DFT results

We ran PBE+D3(BJ) on trigonal VAsBr (No. 156) (ε_[1-100] = -1%, uniaxial) and found that its average lateral strain is 0.237 %.